{"formula": "Ga2SbS4", "sg": "I4/m", "case": "+1.6% biaxial strain in the (001) plane", "xc": "r2SCAN meta-GGA", "lattice constant a [Å]": 7.530, "c-axis lattice parameter [Å]": 6.078, "density [g cm⁻³]": 3.753, "mean distance to the closest neighbouring atom [Å]": 2.365, "shortest bond length from S to its first coordination sphere [Å]": 2.297, "longest center-to-vertex distance in the S coordination polyhedron [Å]": 2.297}
{"formula": "Sr3STe2", "sg": "P-3m1", "xc": "r2SCAN meta-GGA", "formation energy from the elements [eV/atom]": -2.15}
{"formula": "CsBrI2", "sg": "R-3m", "xc": "DFT-LDA", "electron effective mass [m_e]": 0.64}
{"formula": "Ca4ZnSe5", "sg": "R-3m", "xc": "DFT-LDA", "volume per atom [A^3/atom]": 23.2}
{"formula": "LuAlTa2O8", "sg": "Imm2", "xc": "MACE-MPA-0 (machine-learned potential)", "lowest zone-center optical phonon frequency (negative if imaginary) [cm^-1]": 63.84}
{"formula": "Sc2GaN3", "sg": "I4/mmm", "case": "pressurized to 6 GPa", "xc": "r2SCAN meta-GGA", "volume per atom [A^3/atom]": 10.6}
{"formula": "Cr2RhAu5", "sg": "I4/mmm", "xc": "DFT (PBEsol)", "bulk modulus [GPa]": 176}
{"formula": "RbHS", "sg": "P21/m", "xc": "DFT (PBEsol)", "total (electronic + ionic) dielectric constant": 7.1}
{"formula": "Pb2SeS3", "sg": "Pm", "xc": "DFT (PBEsol)", "remark": "doubtful", "orientationally averaged electronic relative permittivity εr,∞": 11.70, "directionally averaged long-wavelength refractive index": 3.420}
{"formula": "Al5P3Sb2", "sg": "I-4m2", "xc": "PET-OMat-S (machine-learned potential)", "lowest zone-center optical phonon frequency (negative if imaginary) [cm^-1]": 53.63, "average κL at 300 K [W/m·K]": 17.70, "basal-plane (⊥ c) lattice thermal conductivity at T = 300 K [W/m·K]": 22.55, "lattice thermal conductivity (κxx + κyy + κzz)/3 at 300 K with one isotope per element [W/m·K]": 17.82}
{"formula": "VTaGe4", "sg": "C2/m", "case": "pressurized to 20 GPa", "xc": "HSE12s", "density of states within about 0.2 eV of the Fermi energy [states/eV per atom]": 0.255}
{"formula": "Ir2CoNi", "sg": "I-4m2", "xc": "DFT (PBEsol)", "volume per atom [A^3/atom]": 12.2}
{"formula": "CuSb", "sg": "Fm-3m", "xc": "HSE06 hybrid DFT", "density of states within about 0.2 eV of the Fermi energy [states/eV per atom]": 0.405, "Fermi-surface average of vF [10⁵ m/s]": 13.66}
{"formula": "MgBePb2As4", "sg": "I-4", "xc": "DFT (PBEsol)", "formation energy from the elements [eV/atom]": -0.03}
{"formula": "La2BCl", "sg": "R-3m", "xc": "MACE-MPA-0 (machine-learned potential)", "modulus of rigidity (Hill average) [GPa]": 26.11, "Young's modulus (Voigt–Reuss–Hill average) [GPa]": 65.86, "C11 [GPa]": 81.57, "C12 [GPa]": 28.65, "C13 [GPa]": 28.56, "C33 [GPa]": 78.70}
{"formula": "LaAu2Sn2", "sg": "I4/mmm", "xc": "WC", "density of states within about 0.2 eV of the Fermi energy [states/eV per atom]": 0.329}